crystal & system & theory & remark & result \\
\hline
Si dangling bond backed by three O close to the nitrided-SiO$_{2}$/Si$_{0.75}$Ge$_{0.25}$(110) interface, with Si$_{0.75}$Ge$_{0.25}$(110) strained to match Si & 6.1 Å into the amorphous SiO2 from interface 1, total charge 0, reaction: Si• + H2O → Si-OH + H & r²SCAN & one path at one site in one model; the bonds that change differ from those named; only one step of a longer route, starting from an intermediate; the products have a lower arrangement; only H's modes are counted; not checked against measurements & zero-point correction to the forward barrier (with hydrogen) -0.257 eV; zero-point correction to the forward barrier (with deuterium) -0.182 eV; zero-point correction to the reverse barrier (with hydrogen) 0.020 eV; zero-point correction to the reverse barrier (with deuterium) 0.014 eV; zero-point correction to the reaction energy (with hydrogen) -0.277 eV; zero-point correction to the reaction energy (with deuterium) -0.196 eV \\
dangling bond on a Si atom with two Si-Ge bonds and one Si-Si bond near the interface of a HfO$_{2}$/SiO$_{2}$ gate stack on Si$_{0.75}$Ge$_{0.25}$(001) pseudomorphically strained to Si & 0.6 Å into the Si0.75Ge0.25 from interface 4, the lower (001) face of Si0.75Ge0.25 against SiO2, total charge -1, reaction: Si-H → bare Si + H in a nearby bond & r²SCAN & one path at one site in one model; the bonds that change differ from those named; only H's modes are counted; the same calculation in HSE06 missed its lab check & zero-point correction to the forward barrier (with hydrogen) -0.128 eV; zero-point correction to the forward barrier (with deuterium) -0.091 eV; zero-point correction to the reverse barrier (with hydrogen) -0.115 eV; zero-point correction to the reverse barrier (with deuterium) -0.081 eV; zero-point correction to the reaction energy (with hydrogen) -0.013 eV; zero-point correction to the reaction energy (with deuterium) -0.010 eV \\
O DB with two Hf back bonds near the amorphous HfO$_{2}$/monolayer WS$_{2}$ interface & 1.2 Å into the amorphous HfO2 from interface 1, total charge 0, reaction: O-H + H′2 → O-H′ + HH′ & r2SCAN+rVV10 & one path at one site in one model; only H's modes are counted; not checked against measurements & zero-point correction to the forward barrier (with hydrogen) -0.046 eV; zero-point correction to the forward barrier (with deuterium) -0.032 eV; zero-point correction to the reverse barrier (with hydrogen) -0.046 eV; zero-point correction to the reverse barrier (with deuterium) -0.032 eV; zero-point correction to the reaction energy (with hydrogen) 0.000 eV; zero-point correction to the reaction energy (with deuterium) 0.000 eV \\
dissociation of CO from adsorbed Ir(acac)(CO)$_{2}$, leaving Ir(acac)(CO)* and CO*, on Ir(111) with 7.4 O per nm² precovered & 1.61 nm² cell, acac: acetylacetonate & rev-vdW-DF2 & - & zero-point correction to the forward barrier -0.01 eV \\
the reaction SiClN(CH3)2* → N(CH3)2* + SiCl* on Sc/Si-terminated ScSi(010) (axes c < a < b) & - & rev-vdW-DF2 & further bonds break past the saddle & zero-point correction to the forward barrier -0.04 eV \\
dangling bond of Si3≡Si• type near the Si(001)/Al$_{2}$O$_{3}$ interface & 0.5 Å into the Si from interface 2, the lower (001) face of Si against Al2O3, total charge 0, reaction: Si-H + H2O → Si-OH + H2 & r²SCAN & one path at one site in one model; the reactants have a lower arrangement; only H's modes are counted; not checked against measurements & zero-point correction to the forward barrier (with hydrogen) -0.155 eV; zero-point correction to the forward barrier (with deuterium) -0.110 eV; zero-point correction to the reverse barrier (with hydrogen) -0.007 eV; zero-point correction to the reverse barrier (with deuterium) -0.005 eV; zero-point correction to the reaction energy (with hydrogen) -0.148 eV; zero-point correction to the reaction energy (with deuterium) -0.105 eV \\
an As dangling bond (backed by two Ga) near the interface of Al2O3 on As-terminated GaAs(001) & 0.7 Å into the GaAs from interface 1, the upper As-terminated (001) face of GaAs against Al2O3, total charge 0, reaction: As-H → bare As + H on a nearby anion & r²SCAN & one path at one site in one model; only H's modes are counted; not checked against measurements & zero-point correction to the forward barrier (with hydrogen) -0.071 eV; zero-point correction to the forward barrier (with deuterium) -0.050 eV; zero-point correction to the reverse barrier (with hydrogen) -0.146 eV; zero-point correction to the reverse barrier (with deuterium) -0.103 eV; zero-point correction to the reaction energy (with hydrogen) 0.075 eV; zero-point correction to the reaction energy (with deuterium) 0.053 eV \\
trivalent Ge center back-bonded to two Ge atoms and one O atom near the Ge(001)/Al$_{2}$O$_{3}$ interface & 0.9 Å into the Ge from interface 1, the upper (001) face of Ge against Al2O3, total charge 0, reaction: Ge• + HCl → Ge-Cl + H & r²SCAN & one path at one site in one model; the released atom ends up bonded, not free; only H's modes are counted, with one too many at the saddle; not checked against measurements & zero-point correction to the forward barrier (with hydrogen) -0.071 eV; zero-point correction to the forward barrier (with deuterium) -0.051 eV; zero-point correction to the reverse barrier (with hydrogen) -0.039 eV; zero-point correction to the reverse barrier (with deuterium) -0.027 eV; zero-point correction to the reaction energy (with hydrogen) -0.033 eV; zero-point correction to the reaction energy (with deuterium) -0.023 eV \\